Within DD-PBE0 on HSE06 geometries, the (O(C)–S(C)) defect complex in 4H-silicon carbide (4H polytype, charge +1, spin 1/2, on the hexagonal site of C and the hexagonal site of C, about C1 symmetry, nucleus: S with 4 Si at 2.15 to 2.48 Å, part of the defect, 3.61 Å from the atom with the most spin) (remark: probably depends on the cell's size; sensitive to the k-mesh) is found to have a ³³S nuclear quadrupole coupling constant of 8.54 MHz and a Voronoi spin population of the atom of 0.028 electrons.
Within PBEsol on HSE06 geometries, S on O's site next to a vacancy of Zn in wurtzite ZnO (P63mc) (charge -1, spin 1/2, about Cs symmetry, nucleus: S with 3 Zn at 2.30 to 2.31 Å, part of the defect and with the most spin) (remark: this charge is never the stable one) is found to have a ³³S nuclear quadrupole coupling constant of -17.6 MHz and a Voronoi spin population of the atom of 0.366 electrons.
Within HSE06, the (S(N)–Zn(Al)) defect complex in wurtzite aluminum nitride (P63mc) (charge +1, spin 1/2, about Cs symmetry, nucleus: S with 3 Al at 2.19 to 2.27 Å and 1 Zn at 2.23 Å, part of the defect, 3.22 Å from the atom with the most spin) is found to have a ³³S nuclear quadrupole coupling constant of -3.81 MHz, an asymmetry parameter η of 0.08, a Voronoi spin population of the atom of 0.045 electrons, a net s-electron spin within the atom's projector augmented-wave sphere of 0.001 electrons and a p-orbital spin population in the atom's PAW sphere of 0.033 electrons.
Within DD-PBE0 on HSE06 geometries, the (S(N)–V(Ga)) defect complex in wurtzite gallium nitride (charge 0, spin 1, about C1 symmetry, nucleus: S with 3 Ga at 2.25 to 2.29 Å, part of the defect, 3.07 Å from the atom with the most spin) is found to have a ³³S nuclear quadrupole coupling constant of 4.18 MHz and a Voronoi spin population of the atom of 0.058 electrons.